[r2SCAN meta-GGA] BaTiF₆ (space group R3̄): electron effective mass m* = 33.00 mₑ
[r2SCAN+rVV10] C24H28LiN8PrS4 (space group I-4): electron effective mass m* = 4.40 mₑ
[r2SCAN meta-GGA] Ga₃V₈Mo₄S₂₄ (space group P1): electron effective mass m* = 29.00 mₑ
[r2SCAN meta-GGA] Na₃PaO₄ (space group Cmmm): electron effective mass m* = 8.50 mₑ
[r2SCAN meta-GGA] Ba₆Fe₂₅S₂₇ (space group P4̄m2): electron effective mass m* = 2.90 mₑ
[r2SCAN+U+rVV10] Tl2MnBr4Cl2 (space group I4/mmm): electron effective mass m* = 0.88 mₑ
[r2SCAN+rVV10] C₉H₆Br₂Cl₂N₄O₂ (space group P1̄): electron effective mass m* = 4.70 mₑ
[r2SCAN meta-GGA] YBiO₄ (space group I4₁/a): electron effective mass m* = 0.41 mₑ
[r2SCAN+rVV10] Bi₂SnSe₄ (space group Cmcm): electron effective mass m* = 0.18 mₑ
[r2SCAN meta-GGA] MgCd4O5 (space group I4/m): electron effective mass m* = 0.19 mₑ
[r2SCAN meta-GGA] SrHfO3 (space group P4/mbm): electron effective mass m* = 0.53 mₑ
[r2SCAN meta-GGA] KNaScF₅ (space group C2/c): electron effective mass m* = 1.40 mₑ